Computed values

compound	space group	system	method	remark	result
Mn2NiO3	P-3m1	-0.8% uniaxial strain along [0001]	DFT-PBEsol	doubtful	volume 9.6 A^3/atom
Ta3WS8	Imm2	-	r2SCAN+rVV10	-	density of states N(E) averaged over approximately EF ± 0.4 eV 0.478 states/eV per atom
Ge₂Pb₃C₃Sn₂	R3m	-	AM05	-	formation enthalpy 0.96 eV/atom
Sn2SSe3	-	sheet	DFT-PBE	-	ionization energy 6.07 eV
WMoS2Te2	P3m1	-0.75% biaxial strain in the (0001) plane	SevenNet-0+D3(BJ) (machine-learned potential)	-	volume 20.0 A^3/atom
Mg₂GeSnO₆	R3	-	PBE0@PBE	-	calculated direct band gap 5.864 eV
dwornikite (H₂NiSO₅)	-	uniaxially strained by +2% along [001]	DFT (LDA)	-	magnetic moment 0.22 μB per atom
Sn₂HfGeO₈	Pmmm	-	DFT (r2SCAN)	-	formation enthalpy -2.35 eV/atom
TiZrBa₂O₆	Amm2	biaxially strained by +2% in the (100) plane	r2SCAN+rVV10	without LO-TO splitting	highest phonon wavenumber at q = 0 (without LO–TO splitting) 740 cm⁻¹
Al₂LiNaSe₄	P4/mmm	at the lattice parameters of NaLiSc₂Se₄	DFT-PBE	-	calculated Eg 0.00 eV
Ga3AlSb4	P-4m2	-	DFT-PBEsol	-	volume 28.7 A^3/atom
D023 ZrAl3	I4/mmm	+1% biaxial strain in the (001) plane	EAM (force field)	-	total energy per atom referenced to zero strain 0.208 meV/atom; average in-plane stress (tensile positive) 0.145 GPa